Simulation summary

In3GaTe2SeS in P3m1, 1 + 1 superlattice / MACE-MPA-0+D3(BJ) (machine-learned potential) / ΔHf: -0.4 eV atom⁻¹
Ir4ZrCa in F-43m, cubic, superlattice with a 1 + 1 repeat / r²SCAN (remark: doubtful: it includes the strain energy of another functional's geometry) / ΔHf: -0.6 eV atom⁻¹
PtPdTe4 in P2/m / rVV10 (remark: doubtful: it includes the strain energy of another functional's geometry) / ΔHf: -0.3 eV atom⁻¹
AlCdCuMn in P4mm, tetragonal / LDA (remark: doubtful: it includes the strain energy of another functional's geometry) / ΔHf: 0.0 eV atom⁻¹
ordered Hf0.25Ti0.25Zr0.5N in P-6m2, hexagonal, superlattice with a 3 + 3 repeat / r²SCAN (remark: doubtful: it includes the strain energy of another functional's geometry) / ΔHf: -1.9 eV atom⁻¹
CoFe4 in I4/m, tetragonal / PBEsol / ΔHf: 0.0 eV atom⁻¹
TiVCo4Sn2 in P4/mmm, 1 + 1 superlattice / LDA (remark: doubtful: it includes the strain energy of another functional's geometry) / ΔHf: -0.3 eV atom⁻¹
ZrPdSn in F-43m / PET-OMat-S (machine-learned potential) / ΔHf: -0.8 eV atom⁻¹
ordered Ba0.5Sr0.5PtAl in Pmm2, orthorhombic, superlattice with a 1 + 1 repeat / PET-OMat-S (machine-learned potential) / ΔHf: -0.8 eV atom⁻¹
HfTiNb2C2N2 in P3m1, 2 + 2 superlattice / PET-OMAD-S (machine-learned potential) / ΔHf: -1.2 eV atom⁻¹
MoTiGe2 in P-6m2, hexagonal / WC / ΔHf: -0.3 eV atom⁻¹
Cs2WBr3Cl3 in R3m, 1 + 1 superlattice / r²SCAN / ΔHf: -1.5 eV atom⁻¹
CsLaHfZrO6 in Cm, 1 + 1 superlattice / PBE / ΔHf: -3.1 eV atom⁻¹
PbSnGe2P2As2 in Cm, monoclinic, superlattice with a 1 + 1 repeat / PET-OMat-S (machine-learned potential) / ΔHf: 0.1 eV atom⁻¹
WMo3 in P4/mmm / PBE / ΔHf: 0.0 eV atom⁻¹
Zn2PBr in P3m1, trigonal / PET-OMat-S+D3(BJ) (machine-learned potential) / ΔHf: -0.4 eV atom⁻¹